Simulation summary

r²SCAN+D3(BJ) gives Hf3ZrS5Se3 (space group Pm) an average volume per atom of 23.5 Å3/atom.
In experiments on SiC (phase not stated), the bulk modulus is 221 GPa. PET-OMat-S (machine-learned potential) predicts that 2H-silicon carbide (space group P63mc) has a bulk modulus of 209 GPa.
MACE-MPA-0+D3(BJ) (machine-learned potential) predicts that CaCdGeP2 (11-20) (space group P63mc) (5.9 Å film) has an E_surf of 0.80 J m-2.
PBEsol predicts that CaMgF4 (010) (space group Cmmm) (14.3 Å film) has a valence band maximum below the vacuum level of 8.29 eV.
r2SCAN gives a neutral Si vacancy (site 10 of 11) in GeSi11 (space group P3m1) (36-atom cell) (remark: doubtful) a net μ_spin per cell of 0.125 μ_B and a largest atomic spin magnetic moment of 0.070 μ_B.
r2SCAN gives NiAs-type chromium monotelluride (11-20) (4.0 Å film) a near-Fermi-level density of states (DOS, window half-width ≈ 0.4 eV) of 0.558 states/eV per atom, a spin polarisation near the Fermi level of 98.52 % and a largest atomic spin magnetic moment of 3.686 μ_B.
HSE06@PBE gives a sheet of LiOH (space group P4/nmm) (5 layers) an EA of 0.82 eV.
PBE gives Ga2Al3As2P3 (space group Cm) a density of 3.509 g/cc, a mean nearest-neighbour distance of 2.402 angstrom, a lattice parameter a of 20.57 angstrom, a b-axis lattice constant of 3.961 angstrom, a unit-cell edge length c of 5.589 angstrom and a β (conventional cell) of 105.8 deg.